DFT results

| compound | space group | functional | bulk modulus [GPa] |
|---|---|---|---|
| Nb15Rh | Pm-3m | DFT (r2SCAN) | 183 |
| MnV$_3$P$_4$O$_{16}$ | Pm | r²SCAN+U | 65 |
| Ba$_3$Dy$_4$O$_9$ (barium dysprosium oxide) | R32 | DFT (r2SCAN) | 113 |
| AgAu6Al2 | Amm2 | DFT (r2SCAN) | 97 |
| HfZr2Ni4Bi2Sb2 | I-42m | DFT (r2SCAN) | 113 |
| Sb$_5$Se$_8$ | F-43m | r²SCAN+rVV10 | 32 |
| ordered Hg$_{0.5}$Cd$_{0.5}$Se | Pmn2$_1$ | r²SCAN+rVV10 | 54 |
| La$_5$PtSe$_4$ (lanthanum platinum selenide) | I4/mmm | r²SCAN+rVV10 | 76 |
| Y-Ru-Ag compound Y$_5$Ru$_4$Ag | P4/mmm | DFT (r2SCAN) | 102 |
| Ga$_9$Tl$_3$O$_2$S$_{13}$ | P-6 | DFT (r2SCAN) | 38 |
| V-Ir-Pt compound V$_2$Ir$_3$Pt$_3$ | Pm | DFT (r2SCAN) | 302 |
| Sc-Mn-Ni compound Sc$_2$Mn$_3$Ni | C2/m | DFT (r2SCAN) | 75 |
| Sr-Zn-Ga compound Sr$_6$ZnGa | I4/mmm | DFT (r2SCAN) | 18 |
| YSc$_5$Sb$_6$ (yttrium scandium antimonide) | C2/m | r²SCAN+rVV10 | 71 |
| ZnZr$_6$N$_3$ (zinc zirconium nitride) | P2$_1$/m | DFT (r2SCAN) | 149 |
| Y-Ni-Ga compound YNiGa$_4$ | Cmcm | DFT (r2SCAN) | 98 |